Computed values

Q: What does DFT (PBEsol) give for a (0001) film of WSi2 (about 9 Å thick, with Sn for the outermost Si)?
A: The density of states within about 0.2 eV of the Fermi level is 0.704 states/eV per atom.